Simulation summary

DFT (PBEsol) run on Co2PdGeSi2 (P4/mmm), at 3 GPa finished: R at 589 nm = 52.41 %, 589 nm refractive index = 2.444, extinction coefficient κ (λ = 589 nm) = 2.947, 193 nm refractive index = 2.130, extinction coefficient κ (λ = 193 nm) = 2.966
PBEsol+DMFT run on Mn2KCl7 (Cmmm) (remark: not the ground state) finished: maximum PM-phase persistent d-shell moment = 4.077 μ_B, maximum equal-time d-shell moment = 4.171 μ_B